First-principles data

Calculations on Zr₄GeC₃ (No. 194) with r2SCAN, for the best-conducting or the mean polarisation (remark: above a zero of ε1 at 0.83 eV that is too damped to count) yield a first plasmon energy Ep (best-conducting or mean polarisation) of 19.53 eV.
Calculations on Co₃Ni₇ (No. 12) with r2SCAN, for the best-conducting or the mean polarisation (remark: above a zero of ε1 at 5.97 eV that is too damped to count) yield a first plasmon energy Ep (best-conducting or mean polarisation) of 11.60 eV.
Calculations on ScFeAl (No. 38) with r2SCAN, for the best-conducting or the mean polarisation (remark: above a zero of ε1 at 0.29 eV that is too damped to count) yield a first plasmon energy Ep (best-conducting or mean polarisation) of 15.78 eV.
Calculations on Hf₃TaN₂ (No. 63) with r2SCAN, for the best-conducting or the mean polarisation (remark: above a zero of ε1 at 1.72 eV that is too damped to count) yield a first plasmon energy Ep (best-conducting or mean polarisation) of 18.84 eV.
Calculations on HfNi₂B₂ (No. 139) with r2SCAN, for the best-conducting or the mean polarisation (remark: above a zero of ε1 at 3.04 eV that is too damped to count) yield a first plasmon energy Ep (best-conducting or mean polarisation) of 20.45 eV.
Calculations on Mn₂Pd₄InSb (No. 123) with r2SCAN, for the best-conducting or the mean polarisation (remark: above a zero of ε1 at 2.33 eV that is too damped to count) yield a first plasmon energy Ep (best-conducting or mean polarisation) of 12.41 eV.
With r2SCAN+rVV10, for the best-conducting or the mean polarisation, we obtain for Na₇Cd₂ (No. 164) a first plasmon energy Ep (best-conducting or mean polarisation) of 7.27 eV.
With r2SCAN, for the best-conducting or the mean polarisation, we obtain for Ni2Si (Pnma) (remark: above a zero of ε1 at 1.66 eV that is too damped to count) a first plasmon energy Ep (best-conducting or mean polarisation) of 21.58 eV.